Calculations on Co3Nb2O8 (P-1) with BEEF-vdW yield a computed band gap of 0.20 eV.
Calculations on Pt3Ga (Fmmm) with LDA (VWN) yield a density of states within about 0.4 eV of the Fermi level of 0.869 states/eV per atom.
Calculations on Ir2ZnGe (P4/mmm) with HSE (remark: without LO-TO splitting) yield a highest zone-center phonon frequency of 258 cm⁻¹.
Calculations on fcc gold (+3% [001] uniaxial strain, lateral dimensions fixed) with GGA-PBEsol yield a resistivity at 300 K of 2.9 μΩ cm. Experimentally, unstrained Au (fcc, Fm-3m) has a resistivity of 2.35 μΩ cm (293 K).
Calculations on NaCl-type calcium selenide with r²SCAN yield a computed band gap of 2.53 eV. In the lab, CaSe (Fm-3m) shows a band gap of 3.85 eV (NaCl structure, 2 K, indirect, X-Gamma).
Calculations on CdHgSTe (Pmm2) (+0.8% biaxial strain in the (001) plane) with r2SCAN+rVV10 yield an energy relative to the unstrained cell of 0.434 meV/atom and a mean in-plane stress, positive in tension of 0.292 GPa.
With GGA-PBEsol, we obtain for Hg3Zn3S5Se (P3m1) a formation energy of -0.46 eV per atom.
Calculations on ordered Zr0.5Ti0.5TaMo3 (Amm2) with r²SCAN yield a mean distance from Zr to its 8 nearest neighbours of 2.816 Å.